Relaxed structures from a DFT study of CO adsorbed on Ir(211) precovered with 7.3 CO per nm²

They can include metastable forms and reference structures, such as a clean host or a free molecule. Learned potentials proposed many of the starting structures, and made any amorphous part.

A slab (C9Ir72O9), relaxed in rev-vdW-DF2 with the first 36 atoms held:
90
Lattice="10.5678 0 0 -2.1136 10.3543 0 0 0 25" pbc="T T F"
Ir 9.511 0.863 6
Ir 7.397 2.589 6
Ir 5.284 4.314 6
Ir 3.17 6.04 6
Ir 1.057 7.766 6
Ir -1.057 9.492 6
Ir 3.523 0 6.788
Ir 1.409 1.726 6.788
Ir -0.705 3.451 6.788
Ir 7.75 5.177 6.788
Ir 5.636 6.903 6.788
Ir 3.523 8.629 6.788
Ir 5.988 0.863 7.575
Ir 3.875 2.589 7.575
Ir 1.761 4.314 7.575
Ir -0.352 6.04 7.575
Ir 8.102 7.766 7.575
Ir 5.988 9.492 7.575
Ir 0 0 8.363
Ir 8.454 1.726 8.363
Ir 6.341 3.451 8.363
Ir 4.227 5.177 8.363
Ir 2.114 6.903 8.363
Ir 0 8.629 8.363
Ir 2.466 0.863 9.151
Ir 0.352 2.589 9.151
Ir 8.806 4.314 9.151
Ir 6.693 6.04 9.151
Ir 4.579 7.766 9.151
Ir 2.466 9.492 9.151
Ir 7.045 0 9.938
Ir 4.932 1.726 9.938
Ir 2.818 3.451 9.938
Ir 0.705 5.177 9.938
Ir -1.409 6.903 9.938
Ir 7.045 8.629 9.938
Ir 9.498 0.853 10.703
Ir 7.389 2.579 10.71
Ir 5.27 4.297 10.711
Ir 3.155 6.029 10.715
Ir 1.056 7.756 10.713
Ir -1.069 9.47 10.705
Ir 1.404 1.717 11.462
Ir 9.842 3.447 11.48
Ir 7.75 5.164 11.489
Ir 5.628 6.894 11.479
Ir 3.513 8.614 11.525
Ir 1.407 10.337 11.477
Ir 5.979 0.854 12.299
Ir 3.886 2.597 12.294
Ir 1.758 4.327 12.296
Ir -0.353 6.035 12.3
Ir 8.104 7.769 12.29
Ir 5.975 9.493 12.297
Ir 0.012 0.018 13.085
Ir 8.461 1.712 13.08
Ir 6.335 3.46 13.069
Ir 4.24 5.169 13.085
Ir 2.106 6.893 13.057
Ir -0.015 8.639 13.081
Ir 2.429 0.85 13.757
Ir 0.341 2.549 13.758
Ir 6.684 6.022 13.769
Ir 8.758 4.247 13.987
Ir 4.571 7.701 13.979
Ir 2.397 9.457 13.982
Ir 7.041 0.006 14.601
Ir 4.951 1.774 14.589
Ir 2.734 3.361 14.619
Ir 0.727 5.193 14.592
Ir 9.121 6.876 14.6
Ir 7.105 8.692 14.59
C 8.513 3.717 15.743
C 4.379 7.13 15.733
C 1.875 9.147 15.733
C 7.664 9.42 16.21
C 5.228 2.342 16.342
C 2.441 3.037 16.431
C 1.063 5.583 16.383
C 7.057 0.059 16.464
C 9.012 6.861 16.462
O 8.389 3.393 16.844
O 4.266 6.788 16.83
O 1.558 8.966 16.828
O 8.081 9.934 17.158
O 5.438 2.749 17.404
O 2.226 2.792 17.538
O 1.312 5.857 17.478
O 7.064 0.073 17.62
O 8.926 6.837 17.614

A slab (C9Ir72O9), relaxed in rev-vdW-DF2 with the first 36 atoms held:
90
Lattice="10.5678 0 0 -2.1136 10.3543 0 0 0 25" pbc="T T F"
Ir 9.511 0.863 6
Ir 7.397 2.589 6
Ir 5.284 4.314 6
Ir 3.17 6.04 6
Ir 1.057 7.766 6
Ir -1.057 9.492 6
Ir 3.523 0 6.788
Ir 1.409 1.726 6.788
Ir -0.705 3.451 6.788
Ir 7.75 5.177 6.788
Ir 5.636 6.903 6.788
Ir 3.523 8.629 6.788
Ir 5.988 0.863 7.575
Ir 3.875 2.589 7.575
Ir 1.761 4.314 7.575
Ir -0.352 6.04 7.575
Ir 8.102 7.766 7.575
Ir 5.988 9.492 7.575
Ir 0 0 8.363
Ir 8.454 1.726 8.363
Ir 6.341 3.451 8.363
Ir 4.227 5.177 8.363
Ir 2.114 6.903 8.363
Ir 0 8.629 8.363
Ir 2.466 0.863 9.151
Ir 0.352 2.589 9.151
Ir 8.806 4.314 9.151
Ir 6.693 6.04 9.151
Ir 4.579 7.766 9.151
Ir 2.466 9.492 9.151
Ir 7.045 0 9.938
Ir 4.932 1.726 9.938
Ir 2.818 3.451 9.938
Ir 0.705 5.177 9.938
Ir -1.409 6.903 9.938
Ir 7.045 8.629 9.938
Ir 9.51 0.852 10.713
Ir 7.388 2.576 10.7
Ir 5.277 4.318 10.703
Ir 3.166 6.029 10.717
Ir 1.04 7.745 10.711
Ir -1.071 9.485 10.713
Ir 1.397 1.709 11.523
Ir 9.858 3.443 11.482
Ir 7.74 5.169 11.483
Ir 5.627 6.889 11.519
Ir 3.519 8.613 11.477
Ir 1.394 10.341 11.472
Ir 5.995 0.871 12.255
Ir 3.869 2.589 12.257
Ir 1.765 4.291 12.308
Ir -0.346 6.043 12.304
Ir 8.083 7.765 12.309
Ir 5.979 9.482 12.307
Ir 8.443 1.736 13.071
Ir 6.348 3.44 13.082
Ir 4.216 5.161 13.058
Ir 2.103 6.917 13.08
Ir 0.012 8.622 13.07
Ir 8.442 10.339 13.059
Ir 8.797 4.301 13.765
Ir 2.455 9.495 13.756
Ir 2.441 0.788 13.995
Ir 0.287 2.55 13.988
Ir 6.67 5.971 13.984
Ir 4.514 7.734 13.981
Ir 4.912 1.686 14.494
Ir 7.022 0.042 14.589
Ir 2.865 3.45 14.601
Ir 0.712 5.186 14.594
Ir -1.393 6.907 14.594
Ir 7.058 8.662 14.607
C 2.192 0.227 15.74
C -0.218 2.209 15.736
C 6.451 5.42 15.739
C 4.032 7.394 15.737
C 6.825 0.663 16.341
C 3.431 3.377 16.376
C 1.034 5.231 16.432
C -1.268 7.088 16.448
C 7.06 9.043 16.432
O 10.044 2.013 16.832
O 6.337 5.091 16.839
O 3.744 7.196 16.837
O -0.081 10.235 16.83
O 6.765 1.045 17.433
O 3.761 3.366 17.486
O 1.219 5.285 17.572
O -1.176 7.206 17.593
O 7.098 9.283 17.562

A slab (C9Ir72O9), relaxed in rev-vdW-DF2 with the first 36 atoms held:
90
Lattice="10.5678 0 0 -2.1136 10.3543 0 0 0 25" pbc="T T F"
Ir 9.511 0.863 6
Ir 7.397 2.589 6
Ir 5.284 4.314 6
Ir 3.17 6.04 6
Ir 1.057 7.766 6
Ir -1.057 9.492 6
Ir 3.523 0 6.788
Ir 1.409 1.726 6.788
Ir -0.705 3.451 6.788
Ir 7.75 5.177 6.788
Ir 5.636 6.903 6.788
Ir 3.523 8.629 6.788
Ir 5.988 0.863 7.575
Ir 3.875 2.589 7.575
Ir 1.761 4.314 7.575
Ir -0.352 6.04 7.575
Ir 8.102 7.766 7.575
Ir 5.988 9.492 7.575
Ir 0 0 8.363
Ir 8.454 1.726 8.363
Ir 6.341 3.451 8.363
Ir 4.227 5.177 8.363
Ir 2.114 6.903 8.363
Ir 0 8.629 8.363
Ir 2.466 0.863 9.151
Ir 0.352 2.589 9.151
Ir 8.806 4.314 9.151
Ir 6.693 6.04 9.151
Ir 4.579 7.766 9.151
Ir 2.466 9.492 9.151
Ir 7.045 0 9.938
Ir 4.932 1.726 9.938
Ir 2.818 3.451 9.938
Ir 0.705 5.177 9.938
Ir -1.409 6.903 9.938
Ir 7.045 8.629 9.938
Ir 9.514 0.856 10.703
Ir 7.388 2.577 10.696
Ir 5.277 4.316 10.703
Ir 3.165 6.026 10.715
Ir 1.039 7.744 10.712
Ir -1.069 9.484 10.715
Ir 1.396 1.71 11.522
Ir 9.856 3.44 11.486
Ir 7.74 5.168 11.486
Ir 5.623 6.887 11.521
Ir 3.518 8.611 11.473
Ir 1.393 10.347 11.473
Ir 5.996 0.873 12.254
Ir 3.865 2.599 12.268
Ir 1.765 4.291 12.312
Ir -0.349 6.045 12.306
Ir 8.078 7.765 12.312
Ir 6 9.484 12.268
Ir 8.446 1.732 13.069
Ir 6.348 3.445 13.069
Ir 4.215 5.161 13.057
Ir 2.103 6.917 13.076
Ir 0.015 8.621 13.076
Ir 8.44 10.339 13.057
Ir 8.797 4.303 13.768
Ir 2.456 9.479 13.752
Ir 2.443 0.79 13.986
Ir 0.29 2.552 13.985
Ir 6.668 5.972 13.984
Ir 4.512 7.73 13.986
Ir 6.992 0.009 14.544
Ir 4.95 1.675 14.545
Ir 2.861 3.459 14.602
Ir 0.712 5.192 14.594
Ir -1.399 6.912 14.594
Ir 7.045 8.674 14.601
C 2.2 0.238 15.738
C 6.446 5.447 15.749
C 4.023 7.392 15.74
C -0.179 2.24 15.752
C 6.486 1.474 15.874
C 3.424 3.419 16.381
C 0.977 5.29 16.441
C -1.37 7.179 16.443
C 6.901 9.229 16.378
O 3.722 7.185 16.835
O -0.065 10.254 16.831
O 6.876 1.951 16.876
O 10.119 2.071 16.86
O 6.324 5.147 16.856
O 3.739 3.452 17.495
O 6.878 9.554 17.489
O 1.134 5.376 17.582
O -1.33 7.341 17.586

A slab (C9Ir72O9), relaxed in rev-vdW-DF2 with the first 36 atoms held:
90
Lattice="10.5678 0 0 -2.1136 10.3543 0 0 0 25" pbc="T T F"
Ir 9.511 0.863 6
Ir 7.397 2.589 6
Ir 5.284 4.314 6
Ir 3.17 6.04 6
Ir 1.057 7.766 6
Ir -1.057 9.492 6
Ir 3.523 0 6.788
Ir 1.409 1.726 6.788
Ir -0.705 3.451 6.788
Ir 7.75 5.177 6.788
Ir 5.636 6.903 6.788
Ir 3.523 8.629 6.788
Ir 5.988 0.863 7.575
Ir 3.875 2.589 7.575
Ir 1.761 4.314 7.575
Ir -0.352 6.04 7.575
Ir 8.102 7.766 7.575
Ir 5.988 9.492 7.575
Ir 0 0 8.363
Ir 8.454 1.726 8.363
Ir 6.341 3.451 8.363
Ir 4.227 5.177 8.363
Ir 2.114 6.903 8.363
Ir 0 8.629 8.363
Ir 2.466 0.863 9.151
Ir 0.352 2.589 9.151
Ir 8.806 4.314 9.151
Ir 6.693 6.04 9.151
Ir 4.579 7.766 9.151
Ir 2.466 9.492 9.151
Ir 7.045 0 9.938
Ir 4.932 1.726 9.938
Ir 2.818 3.451 9.938
Ir 0.705 5.177 9.938
Ir -1.409 6.903 9.938
Ir 7.045 8.629 9.938
Ir 9.504 0.854 10.707
Ir 7.385 2.574 10.711
Ir 5.277 4.305 10.707
Ir 3.157 6.025 10.711
Ir 1.05 7.756 10.707
Ir -1.07 9.477 10.711
Ir 1.411 1.71 11.491
Ir 9.851 3.444 11.482
Ir 7.752 5.161 11.491
Ir 5.624 6.895 11.482
Ir 3.525 8.613 11.491
Ir 1.397 10.347 11.482
Ir 5.978 0.869 12.293
Ir 3.867 2.595 12.299
Ir 1.75 4.32 12.293
Ir -0.36 6.046 12.299
Ir 8.091 7.772 12.292
Ir 5.981 9.498 12.299
Ir 10.561 0.01 13.068
Ir 8.461 1.718 13.082
Ir 6.334 3.462 13.068
Ir 4.234 5.169 13.082
Ir 2.107 6.913 13.068
Ir 0.007 8.62 13.082
Ir 0.335 2.567 13.771
Ir 6.676 6.018 13.771
Ir 2.449 9.47 13.771
Ir 2.425 0.802 13.987
Ir 8.765 4.253 13.987
Ir 4.538 7.704 13.987
Ir 4.961 1.766 14.588
Ir 2.765 3.431 14.602
Ir 0.734 5.217 14.588
Ir 9.106 6.882 14.602
Ir 7.075 8.669 14.588
Ir 4.879 10.333 14.602
C 2.195 0.252 15.74
C 8.536 3.704 15.74
C 4.309 7.154 15.74
C 5.245 2.39 16.321
C 1.016 5.842 16.321
C 7.358 9.294 16.321
C 2.567 3.403 16.457
C 8.906 6.854 16.457
C 4.68 10.305 16.457
O 8.424 3.369 16.839
O 4.197 6.819 16.838
O -0.03 10.271 16.839
O 5.482 2.818 17.368
O 1.254 6.271 17.368
O 7.595 9.723 17.368
O 2.428 3.35 17.603
O 8.766 6.8 17.602
O 4.54 10.251 17.602

A slab (C9Ir72O9), relaxed in rev-vdW-DF2 with the first 36 atoms held:
90
Lattice="10.5678 0 0 -2.1136 10.3543 0 0 0 25" pbc="T T F"
Ir 9.511 0.863 6
Ir 7.397 2.589 6
Ir 5.284 4.314 6
Ir 3.17 6.04 6
Ir 1.057 7.766 6
Ir -1.057 9.492 6
Ir 3.523 0 6.788
Ir 1.409 1.726 6.788
Ir -0.705 3.451 6.788
Ir 7.75 5.177 6.788
Ir 5.636 6.903 6.788
Ir 3.523 8.629 6.788
Ir 5.988 0.863 7.575
Ir 3.875 2.589 7.575
Ir 1.761 4.314 7.575
Ir -0.352 6.04 7.575
Ir 8.102 7.766 7.575
Ir 5.988 9.492 7.575
Ir 0 0 8.363
Ir 8.454 1.726 8.363
Ir 6.341 3.451 8.363
Ir 4.227 5.177 8.363
Ir 2.114 6.903 8.363
Ir 0 8.629 8.363
Ir 2.466 0.863 9.151
Ir 0.352 2.589 9.151
Ir 8.806 4.314 9.151
Ir 6.693 6.04 9.151
Ir 4.579 7.766 9.151
Ir 2.466 9.492 9.151
Ir 7.045 0 9.938
Ir 4.932 1.726 9.938
Ir 2.818 3.451 9.938
Ir 0.705 5.177 9.938
Ir -1.409 6.903 9.938
Ir 7.045 8.629 9.938
Ir 9.506 0.855 10.706
Ir 7.382 2.57 10.709
Ir 5.268 4.295 10.709
Ir 3.163 6.033 10.706
Ir 1.043 7.745 10.709
Ir -1.074 9.474 10.709
Ir 1.394 1.727 11.487
Ir 9.86 3.43 11.478
Ir 7.729 5.152 11.48
Ir 5.616 6.895 11.478
Ir 3.527 8.614 11.487
Ir 1.404 10.348 11.47
Ir 6.005 0.863 12.296
Ir 3.871 2.604 12.296
Ir 1.755 4.314 12.293
Ir -0.337 6.046 12.291
Ir 8.105 7.782 12.291
Ir 5.99 9.485 12.293
Ir 8.446 1.74 13.072
Ir 4.243 5.172 13.072
Ir 2.105 6.916 13.072
Ir 0.009 8.64 13.106
Ir -2.098 10.349 13.072
Ir 6.357 3.471 13.256
Ir 2.439 0.828 13.761
Ir 8.826 4.307 13.767
Ir 6.682 6.057 13.767
Ir 2.437 9.459 13.761
Ir 0.301 2.527 13.985
Ir 4.53 7.704 13.985
Ir 7.056 -0.001 14.584
Ir 2.815 3.461 14.584
Ir 0.731 5.212 14.584
Ir 9.091 6.819 14.616
Ir 7.074 8.661 14.584
Ir 4.844 1.618 14.702
C 6.129 3.192 15.23
C -0.057 2.176 15.766
C 4.258 7.282 15.766
O 6.501 3.648 16.253
C 7.227 0.302 16.417
C 4.362 1.029 16.409
C 3.078 3.691 16.417
C 0.987 5.731 16.358
C 8.779 6.438 16.416
C 7.53 9.015 16.358
O -0.27 1.982 16.884
O 4.11 7.035 16.883
O 1.179 6.105 17.435
O 7.858 9.277 17.435
O 7.339 0.54 17.542
O 4.051 0.648 17.451
O 3.29 3.849 17.542
O 8.554 6.162 17.514

A slab (C8Ir72O8), relaxed in rev-vdW-DF2 with the first 36 atoms held:
88
Lattice="10.5678 0 0 -2.1136 10.3543 0 0 0 25" pbc="T T F"
Ir 9.511 0.863 6
Ir 7.397 2.589 6
Ir 5.284 4.314 6
Ir 3.17 6.04 6
Ir 1.057 7.766 6
Ir -1.057 9.492 6
Ir 3.523 0 6.788
Ir 1.409 1.726 6.788
Ir -0.705 3.451 6.788
Ir 7.75 5.177 6.788
Ir 5.636 6.903 6.788
Ir 3.523 8.629 6.788
Ir 5.988 0.863 7.575
Ir 3.875 2.589 7.575
Ir 1.761 4.314 7.575
Ir -0.352 6.04 7.575
Ir 8.102 7.766 7.575
Ir 5.988 9.492 7.575
Ir 0 0 8.363
Ir 8.454 1.726 8.363
Ir 6.341 3.451 8.363
Ir 4.227 5.177 8.363
Ir 2.114 6.903 8.363
Ir 0 8.629 8.363
Ir 2.466 0.863 9.151
Ir 0.352 2.589 9.151
Ir 8.806 4.314 9.151
Ir 6.693 6.04 9.151
Ir 4.579 7.766 9.151
Ir 2.466 9.492 9.151
Ir 7.045 0 9.938
Ir 4.932 1.726 9.938
Ir 2.818 3.451 9.938
Ir 0.705 5.177 9.938
Ir -1.409 6.903 9.938
Ir 7.045 8.629 9.938
Ir 9.513 0.857 10.707
Ir 7.387 2.576 10.698
Ir 5.278 4.315 10.707
Ir 3.165 6.028 10.717
Ir 1.039 7.744 10.711
Ir -1.068 9.484 10.717
Ir 1.394 1.71 11.521
Ir 9.856 3.44 11.483
Ir 7.74 5.167 11.483
Ir 5.623 6.885 11.52
Ir 3.516 8.608 11.469
Ir 1.391 10.344 11.469
Ir 5.993 0.869 12.255
Ir 3.854 2.596 12.258
Ir 1.766 4.29 12.312
Ir -0.348 6.045 12.303
Ir 8.077 7.765 12.312
Ir 6.001 9.473 12.257
Ir 8.44 1.728 13.088
Ir 6.346 3.438 13.087
Ir 4.215 5.161 13.06
Ir 2.103 6.915 13.077
Ir 0.014 8.62 13.077
Ir 8.441 10.34 13.06
Ir 8.793 4.298 13.765
Ir 2.465 9.49 13.752
Ir 2.455 0.794 13.994
Ir 0.291 2.551 13.985
Ir 6.667 5.971 13.984
Ir 4.515 7.742 13.994
Ir 6.978 0.013 14.496
Ir 4.957 1.662 14.496
Ir 2.868 3.451 14.607
Ir 0.711 5.193 14.594
Ir -1.4 6.908 14.594
Ir 7.038 8.68 14.606
C 2.187 0.234 15.737
C -0.2 2.246 15.745
C 6.445 5.41 15.736
C 4.033 7.382 15.743
C 3.393 3.395 16.393
C 0.982 5.307 16.437
C -1.378 7.165 16.443
C 6.897 9.216 16.385
O 10.076 2.081 16.849
O 6.325 5.074 16.834
O 3.742 7.157 16.838
O -0.096 10.246 16.827
O 3.7 3.391 17.51
O 6.851 9.541 17.495
O 1.146 5.4 17.577
O -1.345 7.321 17.587
